DFT results

| Formula | Space group | System | Functional | Remark | E_surf [J m⁻²] |
|---|---|---|---|---|---|
| Sc₄AsTe₃(100) surface | I4/mmm | 5.7 Å thick | HSE06 | doubtful: it includes the strain energy of another functional's geometry | 0.33 |